First-principles data

bare Ru(0001), C atom (bonded to H, 2 C and Hf, and to Ru of the surface) of intact adsorbed Hf(MeCp)2Me(OMe), coverage 0.63 per nm²
functional: r2SCAN ΔSCF on r2SCAN+rVV10 geometries
remark: its lab check passed, but had no case like this; partly dissociated, with a bond stretched by over 18%; at best metastable, as a reacted form is lower
core-level C 1s binding energy (from the Fermi level, calibrated to one measured line): 284.54 eV

substitutional H on an O site in amorphous indium aluminum oxide (In/Al = 2/1), E$_{F}$ at the conduction band edge, referenced to half the total energies of O$_{2}$ and H$_{2}$
functional: DD-PBE0
remark: a learned potential made the glass; not checked against measurements
standard deviation over sites of the formation energy (charge +1): 0.19 eV

reaction Co(CH$_{2}$CHCH$_{2}$)(CO)$_{3}$* → Co(CO)$_{3}$* + CH$_{2}$CHCH$_{2}$* on Co/Si-terminated CoSi(100) precovered with 6.4 Cl per nm², supercell area of 1.56 nm²
functional: RPBE//rev-vdW-DF2
remark: the surface itself rearranges; the layer rearranges into a higher form than its reference, and a lower one may exist; only an estimate, as no saddle converged
energy of the transition state relative to the gas-phase reactant: 3.96 eV
energy of the transition state less that on the clean surface, both relative to the gas: 3.04 eV

amorphous InGaZnO_x (In/Ga/Zn molar ratio 5/1/6), O atom (bonded to 2 In and 2 Zn; 3.04 Å from the defect) at an O vacancy holding one H (charge +1; as H on metal; the missing O was bonded to 3 In; nearest metals In at 2.1 Å, In at 2.3 Å, In at 2.5 Å, Zn at 3.4 Å and In at 3.5 Å)
functional: r²SCAN
remark: not checked against measurements; a learned potential made the glass; without the cell's charged background, about 0.2 eV higher per unit of positive charge; with the core hole its sign may differ
initial-state O 1s binding-energy shift (relative to its element's mean in the defect-free film): 0.25 eV
initial-state O 1s binding-energy shift (relative to the same atom without the defect): 0.26 eV

Si0.5Ge0.5(100), with OH on each dimer's Si and H on its Ge, on alternate sides of the row, Al atom (in C2H6Al; bonded to 2 C, and to O of the surface) of the adsorbed product of the step O-H* + AlMe3 → O-AlMe2* + CH4, coverage 0.82 per nm²
functional: PBEsol ΔSCF on r2SCAN+rVV10 geometries
remark: not checked against measurements; one random arrangement of the alloy; the product may have lower forms
core-level Al 2p3/2 binding-energy shift (relative to Al bonded to 3 C in gaseous AlMe3): -0.84 eV

polar orthorhombic Hf$_{0.5}$Zr$_{0.5}$O$_{2}$ (space group 29) with cation-site Sr at 3.12% and compensating O vacancies on 1.56% of the O sublattice, (111)-oriented film at -2% biaxial strain, single Zr$_{16}$Hf$_{15}$SrO$_{63}$ special quasirandom structure, lowest unconstrained polarization-switching path found for 32 formula units
functional: HSE06 on r2SCAN+rVV10 geometries
remark: not checked against measurements
switching barrier: 29.6 meV per formula unit

the transition state in the aqueous oxidation of the Ge-Ge bond of GeH(GeH3)(SiH3)-GeH3 (a cluster model of SiGe) by H2O2, 3 further explicit waters, etchant at 1 mol/L, one-step oxidation; at this point: 2 Ge-O bonds form, Ge-Ge breaks and O-O breaks
functional: B3LYP-D4/C-PCM
Ge-Ge distance (bond to the leaving group): 2.546 Å
magnitude of the imaginary frequency: 507 cm-1
Ge-O distance (forming bond): 2.416 Å
angle between the forming bond and the bond to the leaving group: 55 degrees

SiN:H (Si-rich, amorphous, H content 13 at.%, model Si$_{52}$N$_{56}$H$_{16}$), reaction Si-Si + H2 → Si-H + H-Si of one molecule with one Si-Si bond, at one 2.37 Å bond picked as typical, with the attacked Si bonded to 1 H, 2 N and 1 Si, and the leaving Si to 2 N and 2 Si at angles of 105°, 115° and 124° to the bond, in the product
functional: r2SCAN+rVV10
remark: the glass is a bond-switching model
distance from the attacked Si to the leaving Si: 3.84 Å
distance from the attacked Si to the molecule's attacking H: 1.46 Å
distance from the molecule's attacking H to the transferred H: 2.40 Å
distance from the leaving Si to the transferred H: 1.45 Å

near-interface oxygen vacancy in a-SiO$_{2}$/a-InGaZnO$_{4}$, 0.1 Å into the a-SiO$_{2}$ from interface 2
functional: TASK
remark: one site in one model; a nearby site is lower; a lower state of another sort isn't counted; the same calculation in HSE06 missed its lab check
transition level above valence band of amorphous InGaZnO4 (+2/0): 1.02 eV

Ga-Zn-O in the amorphous phase (Ga:Zn at. ratio 1:2), H atom (neighbours Zn at 1.62 Å (which has 3 O), Zn at 1.85 Å (4 O); nearest O at 2.64 and 2.67 Å) at an O vacancy with one H 2.8 Å away (charge -1; as H on metal; the missing O was bonded to 3 Ga; the metals nearest to the vacant site are Ga at 1.5 Å, Ga at 1.6 Å, Ga at 2.5 Å, Zn at 3.3 Å and Zn at 3.7 Å)
functional: HSE06 on r2SCAN geometries
remark: such values missed their lab check, which had only other elements; a learned potential made the glass; metals trap two of the electrons, and in HSE06 such forms are almost never as stable as charge +1
quadrupole coupling C_Q of ²H: 0.048 MHz
field-gradient asymmetry η: 0.64

α-quartz SiO$_{2}$ in P3$_{2}$21, No. 154, complex of Mg on the Si site and Li at an interstitial site, charge +1, spin 1, about C2 symmetry, nucleus: O with 2 Si at 1.60 to 1.63 Å, 2.5 Å from the atom with the most spin, mean of 2 alike
functional: PBEsol on HSE06 geometries
remark: the ground state is unsure
isotropic ¹⁷O hyperfine coupling a: -2.95 MHz
axial ¹⁷O hyperfine coupling b (A∥ = a + 2b): -8.31 MHz
quadrupole coupling eQVzz/h of ¹⁷O: -4.10 MHz
net spin on the atom (in its Voronoi cell): 0.098 electrons

atomic C on the ferromagnetic Ni(111) surface, 2.1 C atoms/nm², most stable site
functional: BEEF-vdW on rescaled rev-vdW-DF2 geometries
remark: the same calculation in rev-vdW-DF2 missed its lab check on pure metals
adsorption energy (C taken from gaseous CH4 minus 2 H2, negative if exothermic): 2.22 eV

rhombohedral LaAlO3 in R-3c, B on La's site
functional: r²SCAN
unpaired electrons (charge -2): 0.0

SiH(GeH$_{3}$)$_{2}$-GeH$_{3}$ + NH$_{4}$⁺/F⁻ (aqueous Si–Ge cleavage, SiGe cluster model), 3 additional explicit water molecules, 1 M preassociated etchant, associative pathway
functional: ωB97M-V/SMD//B3LYP-D4
remark: this method missed its lab check; no saddle was found, so a constrained structure stands in for it
electronic energy of the first transition state relative to the separated reactants (Si-F forms): -5.8 kJ/mol
electronic energy of the second transition state relative to the separated reactants (Si-Ge breaks): 31.1 kJ/mol

Ti_Ru substitutional defect at the Σ7 (321)[$\bar{1}$11] symmetric tilt GB in RuAl (CsCl type), Ru substitutional site, 1.4 Å off the boundary plane, 1 solute/1.00 nm²
functional: r²SCAN
remark: not checked against measurements
segregation energy from a substitutional site in bulk RuAl (negative if bound): -0.61 eV

amorphous InGaZnO_x (In/Ga/Zn molar ratio 2/3/1), H atom (neighbours Ga at 1.61 Å (which has 3 O), Zn at 2.03 Å (4 O); nearest O at 2.51 and 2.53 Å) at an O vacancy holding one H (charge +1; as H on metal; the missing O was bonded to 2 Ga and 1 Zn; nearest metals Ga at 1.7 Å, Ga at 1.7 Å, Zn at 2.6 Å, Ga at 3.5 Å and Zn at 3.5 Å)
functional: LAK on r2SCAN geometries
remark: such values missed their lab check, which had only other elements; a learned potential made the glass; includes a lasting rearrangement of the glass
quadrupole coupling C_Q of ²H: 0.069 MHz
field-gradient asymmetry η: 0.13

I adatom on Al-terminated Ni$_{2}$Al$_{3}$(10$\bar{1}$1)
functional: detailed balance with unit sticking on rev-vdW-DF2
remark: this method missed its lab check on binding energies
log10 of the desorption rate constant in s⁻¹ (200 °C): -21.5
log10 of the desorption rate constant in s⁻¹ (300 °C): -15.3
log10 of the desorption rate constant in s⁻¹ (400 °C): -11.0

amorphous InGaZnO4 with 6.9 OH per nm², band of the symmetric C-H stretch of CH2 bonded to C and N (2 modes per cell) at the reacting site before the step O-SiH2(NEt2)* + H2O → O-SiH2(OH)* + HNEt2 (earlier: SiH2(NEt2)2 binds at O-H and loses NEt2 as HNEt2), 1.2 nm² cell
functional: rev-vdW-DF2
remark: not checked against measurements; one small patch, and a learned potential made the glass
infrared intensity (per cell, field normal to the surface): 27 km/mol

(111)-oriented germanium in which every top surface atom carries one H atom, etch step (*Ge)SiH3 → *GeH + SiH2(g) (SiH2 leaving), cell area 1.25 nm²
functional: r2SCAN+rVV10
remark: its k-points omit Γ, so the gap may be too wide
highest occupied level of the slab (before the step, relative to vacuum): -4.67 eV
lowest unoccupied level of the slab (before the step, relative to vacuum): -3.19 eV
highest occupied level of the slab (after the step, with any gaseous product gone, relative to vacuum): -4.69 eV
lowest unoccupied level of the slab (after the step, with any gaseous product gone, relative to vacuum): -3.20 eV

amorphous Ta$_{2}$O$_{5}$ surface at a coverage of 4.7 OH per nm², C atom (in C6H17HfN2O; bonded to 2 H, N and C; one of 2 alike) of the adsorbed product of the step O-Hf(NEtMe)3* + H2O → O-Hf(NEtMe)2(OH)* + HNEtMe (earlier: Hf(NEtMe)4 binds at O-H and loses NEtMe as HNEtMe), adsorbate coverage of 0.79 per nm²
functional: r2SCAN+rVV10
remark: one small patch, and a learned potential made the glass; the surface is metastable, as it has a lower form; the product may have lower forms
bond length C-H: 1.10 Å
bond length C-N: 1.45 Å
bond length C-C: 1.53 Å
height above the adsorbate-free surface's top heavy atom: 0.8 Å

InAlP2 (P-4m2) with Mg on 6.25% of the Al sites (6.8×10²⁰ cm⁻³), ordered alloy, periodic array of neutral dopants, at the undoped r2SCAN lattice, no spin-orbit coupling
functional: LAK on r2SCAN geometries
remark: not checked against measurements
Fermi level below the valence band edge (undoped host with as many holes in rigid bands): 0.201 eV
density of states at the Fermi level (undoped host with as many holes in rigid bands): 7e+21 per eV per cm³

4H-SiC in P6$_{3}$mc, No. 186, Nb on the Si site, 4H polytype, quasi-cubic Si site, q = -1, spin moment 2 μ$_{B}$, defect density 1e20 cm⁻³, without phonon-carrier scattering
functional: HSE06 (partly with r2SCAN force constants) + T-matrix and Boltzmann transport
remark: the same calculation in r2SCAN missed its lab check on dopants that give free carriers; the defect's scattering is probably a little low; leaves out scattering by the defect's spin or reorientation; rough, as its electronic state depends on the k-points
mean phonon-defect scattering rate from the force-constant change alone (2 THz): 0.24 ns⁻¹
mean phonon-defect scattering rate from the force-constant change alone (3 THz): 1.3 ns⁻¹
mean phonon-defect scattering rate from the force-constant change alone (4 THz): 5.3 ns⁻¹
mean phonon-defect scattering rate from the force-constant change alone (6 THz): 120 ns⁻¹
mean phonon-defect scattering rate from the force-constant change alone (8 THz): 130 ns⁻¹
mean phonon-defect scattering rate from the force-constant change alone (12 THz): 72 ns⁻¹

germanium vacancy close to the Ge(001)/GeO$_{2}$ interface, 0.9 Å into the Ge from interface 1, at a site bonded to 2 Ge + 2 O
functional: HSE
remark: one site in one model; one charge is only metastable; includes a wider rearrangement of the stack; not converged with the cell's size; this method missed its lab check
transition level above valence band of Ge (-2/-3): 0.91 eV
transition level below conduction band of Ge (-2/-3): -0.25 eV
transition level above valence band of amorphous GeO2 (-2/-3): 4.46 eV
transition level below conduction band of amorphous GeO2 (-2/-3): 0.73 eV

bare tetragonal SrTiO3(001), TiO2-ended, ordered monolayer of the alcohol C4H10O (R-OH → RO* + H*, R = butyl, H* on a surface anion), Γ = 4.95 molecules nm⁻², 3/cell
functional: optB88-vdW on rev-vdW-DF2 geometries
remark: this kind of calculation missed its lab check; such changes were mostly too negative; protons moved, so the layer isn't quite the equation's product
change in work function on coating (the step in the vacuum level, with no band bending): -1.26 eV